4H-carborundum, Be dopant on a Si site paired with a P dopant on a C site (BeSi–PC), 4H polytype, charge -1, on the Si site with 4 C at 1.89 to 1.90 Å and the C site with 4 Si at 1.89 Å, atom: Be with 3 C at 1.85 to 1.86 Å and 1 P at 2.05 Å, part of the defect by r2SCAN ΔSCF (remark: such values missed their lab check, which had only other elements) => ΔEB(Be 1s) relative to Be_Si (q = -2) 0.19 eV